Simulation summary

When wurtzite Al0.75Sc0.25N(0001) sandwiched between short-circuited Zr-terminated ZrB2(0001) electrodes (single-domain ordered alloy film of 8 cation planes, less abundant cation in zigzag chains, atomically sharp contacts to AlB2-type ZrB2 strained to the film) is calculated with TASK on r²SCAN+rVV10 geometries (remark: not checked against measurements; carriers spilled into the film in r2SCAN+rVV10, so barriers and fields reflect a pinned band edge, not the interface), the Ez in the film (+z along the out-of-plane polarization) is 12.5 MV/cm.

We ran r²SCAN on an O atom (bonded to 3 In; 3.30 Å from the defect) at an O vacancy (charge 0; the missing O was bonded to 3 In and 1 Zn; nearest metals Zn at 1.6 Å, In at 1.6 Å, In at 2.3 Å, In at 2.5 Å and Ga at 3.6 Å) in amorphous-phase InGaZnO4 (remark: such values missed their lab check; a learned potential made the glass) and found that its ¹⁷O NMR quadrupolar coupling parameter C_Q is 4.82 MHz and its quadrupolar asymmetry parameter ηQ is 0.46.

We ran scalar-relativistic r²SCAN on an isolated pair of neutral Ne and Mg atoms (lowest electronic state found) and found that its energy gap between the two lowest electronic configurations found at 0.1 Å is 0.41 eV and its energy gap between the two lowest electronic configurations found at 0.7 Å is 0.07 eV.

When interstitial Si in alpha-quartz SiO2 (space group P3221) (net spin 0 μB at charge +2 and 1 μB at charge +1, in a metastable form at charge +2) is calculated with HSE (remark: one vibration describes it poorly; such barriers missed their lab check, and real ones can be far lower), the Marcus barrier height for electron trapping at the defect with charge +2 is 0.29 eV, the classical hole capture barrier at charge +1 from the configuration coordinate diagram is 0.64 eV and the Marcus hole-capture barrier, q = +1 is 0.16 eV.

We ran r²SCAN on an O atom (bonded to 2 Ga and 1 Zn; 2.63 Å from the defect) at an O vacancy holding one H (charge -1; as H on metal; the missing O was bonded to 1 In, 1 Ga and 2 Zn; nearest metals Ga at 1.5 Å, Zn at 1.9 Å, Zn at 2.6 Å, In at 2.7 Å and Ga at 3.6 Å) in amorphous In-Ga-Zn oxide (In:Ga:Zn = 1:3:2) (remark: not checked against measurements; a learned potential made the glass; it may ionize in a larger cell; metals trap two of the electrons, and in HSE06 such forms are almost never as stable as charge +1; without the cell's charged background, about 0.2 eV higher per unit of positive charge; with the core hole its sign may differ) and found that its ΔEB(O 1s, initial state) with respect to the pristine-film O average is -0.35 eV and its O 1s BE shift (initial state only, same atom, defective minus pristine) is -0.70 eV.

When substitutional Zr on the Mo site at the maximum of the generalized stacking fault energy (GSFE) curve for 1/2[11-1] slip on the (112) plane in Mo (space group No. 229) is calculated with RPBE on r²SCAN geometries (remark: not checked against measurements), the E_seg at the site nearest the fault plane, negative for binding is -0.278 eV.

We ran r²SCAN (VASP) on one P atom replacing C at a (6,2) stacking fault (double Shockley type) on the (0001) plane of SiC (space group No. 186) (4H stacking, Zhdanov indices ordered towards the Si face, total charge +1 e) and found that its QTAIM charge of P in the site adjacent to the fault plane is -2.0 e, its minimum P–Si separation for the site nearest the fault plane is 2.139 Å, its distance of the P atom from its nominal position when occupying the site nearest the fault plane is 0.01 Å, its Q_Bader(P), far from the fault is -2.1 e, its smallest phosphorus–silicon separation well away from the fault is 2.143 Å and its off-site shift Δr(P) at a site remote from the fault is 0.03 Å.

We ran transition-state theory on r²SCAN+rVV10 on bis(cyclopentadienyl)ruthenium adsorbed on bare NiAl(110) (0.92 nm² cell, gas at 10 Pa) (remark: not checked against measurements) and found that its lg θeq for molecular adsorption at 250 °C, with no reactions considered is -6.5.

We ran HSE on the point defect Ca_i in Si (net magnetization 0 μB (q = +2), 1 μB (q = +1)) (remark: such values missed their lab check) and found that its PL FWHM (0 K, electron capture, initial charge +2) is 0.05 eV and its 0 K emission peak width (FWHM) for capture of a VBM hole by the +1 charge state is 0.07 eV.

We ran r²SCAN on hydrogen at the coincidence-lattice interface of ruthenium (0001) with the titanium-terminated (111) face of TiN (solute at the most stable interstitial site, one per 1.01 nm², 16:13 coincidence cell, 13.9° rotation, TiN strained by 0.3% and 0.3%) (remark: not checked against measurements; an idealized interface, with no sites tried inside the TiN) and found that its E_seg vs. interstitial solute in bulk Ru (E_seg < 0: segregation favored) is -0.52 eV.

When a single chlorine atom on a perfect, unsupported hexagonal SiO2 double layer (at its deepest site) is calculated with r²SCAN+rVV10, the total magnetization is 1 μB.

When the reaction CoI* + Cl* → Co vacancy + CoClI(g) at a top Co atom (originally bonded to 5 Cl) on CoCl2(10-14) facet (1.49 nm² supercell) is calculated with r²SCAN+rVV10 (remark: not checked against measurements), the energy change on desorption of the etch product is 2.81 eV.

We ran transition-state theory on r²SCAN+rVV10 on one CO2 molecule in hydrogenated amorphous silicon carbonitride (SiCN:H) with 39% H (modelled as Si36N22C28H54) (remark: not checked against measurements; the glass is a bond-switching model; may hold only below about 10^4 Pa; for the intact gas, which may also react with the glass; uncertain by an order of magnitude or more; a real film may be far more permeable; in some cells the top is approximate, as no saddle converged) and found that its log10 of the permeation coefficient in mol/(m·s·Pa) (low-pressure limit, 25 °C, median of 5 cells) is -19.1.

We ran r²SCAN+rVV10//PBE0-D3(BJ) on the gas-phase reaction MoO2Cl → MoO2 + Cl and found that its reaction enthalpy at 298 K is 453.3 kJ mol⁻¹.

When Cl on the Sc site at the coincidence interface between Al3Sc(111) and O-terminated α-quartz SiO2(0001) (interfacial solute density of one atom per 0.87 nm², 3:4 surface cells in coincidence at 30°, SiO2 side strained by 1.7% and 1.7%) is calculated with r²SCAN (remark: this method missed its lab check; an idealized interface, with no sites tried inside the SiO2; the partner has distorted; a lower structure may exist; the conductor would break within itself first; the fracture surfaces are metastable; the bare oxygen-rich face may have a lower form), the Rice-Wang change in work of separation per solute atom, solute on the Al3Sc fracture surface (negative if embrittling) is -1.03 eV and the ΔW_sep (solute on the Al3Sc fracture surface) is -0.19 J m-2.

When gaseous SiHF2I⁺ (doublet, cation of: difluoroiodosilane) is calculated with ωB97X-D3(BJ), the integrated spin density on each F atom (Hirshfeld partitioning) is 0.01 and the Hirshfeld atomic spin population of iodine is 0.96.

When single Sn atom on freestanding pristine monolayer 1T-PtSe2 (saddle-point geometry for through-sheet diffusion) is calculated with r²SCAN+rVV10, the atom–sheet distance, measured from the sheet's mid-plane is 0.43 Å, the QTAIM charge of Sn is 1.24 e, the Hirshfeld atomic spin moment, Sn is 0.00 μB, the total magnetisation is 0 μB, the d_min(Sn–Se) is 2.49 Å and the d_min(Sn–Pt) is 2.52 Å.

We ran one-shot HSE06 on r²SCAN+rVV10 orbitals and geometries on a slab model of the tetragonal ZrO2 (100) surface (P42/nmc, free-standing, 8 cation layers) (hkl in the 3.6 × 3.6 × 5.2 Å cell setting, 3 HCl/37 Å² adsorbed on each face) (remark: not checked against measurements; rough, as the bare film leaves this phase) and found that its binding energy per adsorbed HCl relative to the pristine film (negative for favorable binding) is -1.110 eV.

When W interstitial migration in V2N (space group No. 162) is calculated with r²SCAN (remark: not checked against measurements), the energy of the true interstitial relative to the lowest-energy configuration, in which it occupies a host site is 0.67 eV.

We ran PBEsol on HSE06 geometries on interstitial C in C (space group Fd-3m) (charge +1, spin 1/2, about D2 symmetry, nucleus: C with 4 C at 1.50 to 1.55 Å, 3.53 Å from the atom with the most spin, mean of 4 alike) and found that its A_iso(¹³C) is 10.1 MHz, its dipolar ¹³C hyperfine coupling constant T (A∥ = a_iso + 2T) is 1.16 MHz and its integrated spin magnetization in the atom's Voronoi volume is 0.009 electrons.

We ran RPBE//rev-vdW-DF2 on acetylacetonate release SiClOC(CH3)(CHC(CH3)(O))* → acac* + SiCl* on mixed Co/Si-terminated CoSi(100) (acac: acetylacetonate) (remark: not checked against measurements) and found that its reaction energy for separately adsorbed reactants and products is 0.18 eV.

We ran DFT-LDA on Ba-substituted perovskite SrTiO3 (3 Ba on Sr sites per 4 formula units) (lowest arrangement found, (001) film at +2% biaxial strain, space group Pmm2, pseudocubic axes a ≤ b, single domain at 0 K and fixed strain) (remark: the same calculation in r2SCAN+rVV10 missed its lab check; for one orientation of the dopants; the cell is polar, so this may be a frozen ferroelectric's response; omits the quantum motion that keeps real SrTiO3 non-polar) and found that its lowest principal value of the static dielectric constant κ is 30.8, its intermediate principal component of the diagonalized static dielectric tensor is 58.0 and its static dielectric constant κ along the highest-permittivity principal axis is 98.8.

When a surface O atom (bonded to H and Ta, and to Al of the adsorbate; 2.2 Å below the adsorbate-free surface's top heavy atom) beside the adsorbed product of the step O-H* + AlMe3 → O-AlMe2* + CH4 on OH-terminated amorphous Ta2O5 (4.7 OH nm⁻²) (adsorbed at a surface density of 0.79 × 10¹⁴ per cm²) is calculated with r²SCAN ΔSCF on r²SCAN+rVV10 geometries (remark: its lab check passed, but had no case like this; one small patch, and a learned potential made the glass; the surface is metastable, as it has a lower form; the product may have lower forms), the O 1s core-electron binding energy (CEBE) from the adsorbate-free substrate's vacuum level on a scale anchored to one measured line is 536.60 eV, the O 1s BE shift from the substrate signal is 1.37 eV, the initial-state contribution to the O 1s core-level shift relative to the substrate peak is 0.03 eV and the final-state contribution to the O 1s core-level shift relative to the substrate peak is 1.34 eV.

When the reaction O-H* + Hf(MeCp)2Me(OMe) → O-Hf(MeCp)2(OMe)* + CH4 (Hf(MeCp)2Me(OMe) = methoxo(methyl)bis(methylcyclopentadienyl)hafnium) at a full inhibitor layer of aniline (bound by aniline + OH* → C6H6N* + H2O; 4.2 per nm²) on amorphous HfO2 surface with an OH density of 6.7 nm⁻² (supercell area 1.19 nm², p_gas = 10 Pa) is calculated with transition-state theory on HSE06-D3(BJ)//r²SCAN+rVV10 (remark: not checked against measurements; a surface atom is drawn up, over an unknown barrier; from a constrained structure, not a true saddle; one patch of a glass that a learned potential made; with estimated vibrations), the log10 of the forward rate constant from the adsorbed state (s⁻¹) at 250 °C is -25.9.